* MoV2 (I4/mmm, no. 139), (110)-oriented surface, 10.6-Å-thick slab: DFT (LDA) work function 5.2 eV